DFT results

According to RPBE, B diffusion along the Σ13 symmetric tilt grain boundary of bcc W with boundary plane (510) and tilt axis [001] (remark: the same calculation in r2SCAN missed its lab check) has an E<sub>segr</sub> vs the solute in its ground-state site in bulk W (<0 = bound) of -4.37 eV.